Computed values

rev-vdW-DF2 run on Al(C2H5)Cl2* on Al-terminated θ-CuAl2(001) finished: change in zero-point energy upon adsorption = 0.01 eV, adsorption-induced work function change at a coverage of one adsorbate per 1.46 nm² = 0.08 eV, maximum harmonic vibrational wavenumber of the adsorbate = 2978 cm⁻¹
rev-vdW-DF2 run on Ru(cymene)(chd) adsorbed on Ru(10-11), chd: 1,3-cyclohexadiene, cymene: p-cymene finished: change in zero-point energy upon adsorption = -0.14 eV, Bader charge on the adsorbate (net) = -0.13 e, adsorption-induced work function change at a coverage of one adsorbate per 1.59 nm² = -1.23 eV, maximum harmonic vibrational wavenumber of the adsorbate = 3083 cm⁻¹
rev-vdW-DF2 run on Ir(CH2CHCH2)3 on the silicon-terminated IrSi(011) surface, Miller index referred to axes b < a < c finished: change in zero-point energy upon adsorption = 0.03 eV, Bader charge on the adsorbate (net) = -0.57 e, adsorption-induced work function change at a coverage of one adsorbate per 1.57 nm² = -0.85 eV, maximum harmonic vibrational wavenumber of the adsorbate = 3126 cm⁻¹
rev-vdW-DF2 run on SiF4 adsorbed on Si-terminated hexagonal MoSi2(10-11) finished: change in zero-point energy upon adsorption = 0.02 eV, Bader charge on the adsorbate (net) = -0.05 e, adsorption-induced work function change at a coverage of one adsorbate per 1.07 nm² = -0.02 eV, maximum harmonic vibrational wavenumber of the adsorbate = 984 cm⁻¹
rev-vdW-DF2 run on HCl/Ir(111) adsorption system finished: change in zero-point energy upon adsorption = 0.03 eV, Bader charge on the adsorbate (net) = 0.09 e, adsorption-induced work function change at a coverage of one adsorbate per 1.03 nm² = -0.50 eV, maximum harmonic vibrational wavenumber of the adsorbate = 2667 cm⁻¹
rev-vdW-DF2 run on AlH2Cp adsorbed on Al-terminated Al3Ti(110) finished: change in zero-point energy upon adsorption = 0.03 eV, Bader charge on the adsorbate (net) = -1.27 e, adsorption-induced work function change at a coverage of one adsorbate per 1.4 nm² = -0.31 eV, maximum harmonic vibrational wavenumber of the adsorbate = 3130 cm⁻¹
rev-vdW-DF2 run on HBr adsorbed on Mo/N-terminated β-Mo2N(001) (remark: some starts fell apart, so it may be short-lived) finished: change in zero-point energy upon adsorption = 0.03 eV, Bader charge on the adsorbate (net) = -0.05 e, adsorption-induced work function change at a coverage of one adsorbate per 1.08 nm² = -0.34 eV, maximum harmonic vibrational wavenumber of the adsorbate = 2138 cm⁻¹
rev-vdW-DF2 run on MoOBr2/Mo(110) adsorption system (remark: some starts fell apart, so it may be short-lived) finished: change in zero-point energy upon adsorption = 0.01 eV, Bader charge on the adsorbate (net) = -1.69 e, adsorption-induced work function change at a coverage of one adsorbate per 1.12 nm² = -0.50 eV, maximum harmonic vibrational wavenumber of the adsorbate = 449 cm⁻¹
rev-vdW-DF2 run on SiBrCl3 on the Si-terminated (111) surface of C54-phase TiSi2 finished: change in zero-point energy upon adsorption = 0.02 eV, Bader charge on the adsorbate (net) = -0.05 e, adsorption-induced work function change at a coverage of one adsorbate per 1.36 nm² = -0.05 eV, maximum harmonic vibrational wavenumber of the adsorbate = 586 cm⁻¹
rev-vdW-DF2 run on Hacac adsorbed on Al-terminated RuAl(100), Hacac: acetylacetone (enol) (remark: some starts fell apart, so it may be short-lived) finished: change in zero-point energy upon adsorption = 0.02 eV, Bader charge on the adsorbate (net) = -1.73 e, adsorption-induced work function change at a coverage of one adsorbate per 1.07 nm² = 0.01 eV, maximum harmonic vibrational wavenumber of the adsorbate = 3059 cm⁻¹
rev-vdW-DF2 run on RhF6 adsorbed on RhAl(110) exposing both Al and Rh atoms (remark: some starts fell apart, so it may be short-lived) finished: change in zero-point energy upon adsorption = -0.04 eV, Bader charge on the adsorbate (net) = -2.17 e, adsorption-induced work function change at a coverage of one adsorbate per 1.01 nm² = 2.17 eV, maximum harmonic vibrational wavenumber of the adsorbate = 622 cm⁻¹
rev-vdW-DF2 run on AlF3/Rh(211) adsorption system finished: change in zero-point energy upon adsorption = 0.01 eV, Bader charge on the adsorbate (net) = -0.07 e, adsorption-induced work function change at a coverage of one adsorbate per 1.07 nm² = 0.48 eV, maximum harmonic vibrational wavenumber of the adsorbate = 714 cm⁻¹